First-principles data

At the ωB97X-D3(BJ) level, an intermediate of the gas-phase oxidative addition Ru(chd)(CO)2 + PH3 → RuH(PH2)(chd)(CO)2 (singlet, with both the old and the new bonds; chd: 1,3-cyclohexadiene) shows a P–H distance (bond broken in the reaction) of 1.57 Å, a P–H Mayer BO (bond cleaved in the reaction) of 0.62, a Ru–P distance (bond formed in the reaction) of 2.53 Å, a MBO(Ru–P) for the bond formed during the reaction of 0.51, a Ru–H distance (bond formed in the reaction) of 1.76 Å and a MBO(Ru–H) for the bond formed during the reaction of 0.32.